rev-vdW-DF2 run on α-cristobalite SiO2(101) with 4.9 single silanols per nm², band of the antisymmetric C-H stretch of CH3 bonded to C (6 modes per cell) at the reacting site after the step O-H* + Hf(NEtMe)4 → O-Hf(NEtMe)3* + HNEtMe, 1.6 nm² cell (remark: such values missed their lab check in r2SCAN+rVV10; the product may have lower forms) finished: intensity-weighted harmonic frequency ΣI_iω_i/ΣI_i = 3007 cm⁻¹
r2SCAN+rVV10 run on polar orthorhombic Hf0.5Zr0.5O2 (space group 29) with cation-site Ca at 3.12% and compensating O vacancies on 1.56% of the O sublattice, film orientation (111), +1% biaxial strain, Zr16Hf15CaO63 simulation cell, one quasi-random structure finished: average volume per cation = 34.07 Å³, mean displacement of the anions along the polar axis from the cubic fluorite positions = 0.267 Å, (σxx + σyy)/2 with z along the plane normal, tensile positive = 3.6 GPa
HSE06 on r2SCAN+rVV10 geometries run on non-polar orthorhombic (Pbcn) HfO2 with Zr on 25% of the cation sites, with the dopants filling adjacent cation planes in turn, normal to the polar phase's b axis, relaxed lattice, Hf24Zr8O64 simulation cell finished: calculated band gap Eg (counting any defect levels) = 6.39 eV
ωB97X-D3(BJ) run on gaseous SeHI⁻, doublet, anion of: hydridoiodoselenium finished: r(Se-H) = 1.462 Å, r(Se-I) = 3.055 Å, angle H-Se-I = 86 °